First-principles data

We ran HSE06 on r²SCAN geometries on an O atom (bonded to 1 In, 1 Ga and 1 Zn at 1.86 to 2.06 Å) in amorphous InGaZnO4 generated with a cooling rate of 270 K/ps (defect-free, quenched sample 7) (remark: such values missed their lab check; a learned potential made the glass) and found that its ¹⁷O quadrupolar coupling constant C_Q is 3.60 MHz.